With rev-vdW-DF2, we obtain for Ru(CH2CHCHCH2)(PhEt) adsorbed on Ru(0001) precovered with 3.8 NH per nm² (1.59 nm² cell, PhEt: ethylbenzene) a minimum Ru(ads)-Ru(surf) bond distance of 2.51 angstrom, a shortest C–Ru bond length between adsorbate and surface of 2.19 angstrom, a length of the longest Ru-C bond within the adsorbed species of 2.25 angstrom and a r_max(C–C), adsorbate-internal bonds of 1.52 angstrom.